{"formula": "InGaZnO4 (amorphous, quench rate = 270 K/ps)", "case": "In atom (neighbours O at 2.13, 2.14, 2.15, 2.17, 2.23 and 2.51 Å; nearest metal Zn at 2.99 Å; 3.74 Å from the defect) at an O vacancy (charge +1; the missing O was bonded to 2 In, 1 Ga and 1 Zn; nearest metals Ga at 1.9 Å, Zn at 2.0 Å, In at 2.2 Å, In at 2.3 Å and Ga at 3.7 Å)", "xc": "HSE06 on r2SCAN geometries", "remark": "not checked against measurements; a learned potential made the glass; it may ionize in a larger cell; this method's Ga and In couplings were 30 to 70% too small in two measured radicals; the isotropic part lacks core polarization; this form is never the stable one in HSE06", "a_iso(¹¹⁵In) [MHz]": 185, "smallest-magnitude eigenvalue of the In-115 hyperfine matrix [MHz]": 183, "intermediate-magnitude principal value of the ¹¹⁵In hyperfine tensor [MHz]": 183, "largest-magnitude eigenvalue of the In-115 hyperfine matrix [MHz]": 189}